Computed values

[r2SCAN+rVV10] In₂LaSbTe₆ (Pm, No. 6): mean electron mass = 0.29 m_e
[r2SCAN meta-GGA] Ca5Sb2OTe (P4/mmm): mean electron mass = 0.26 m_e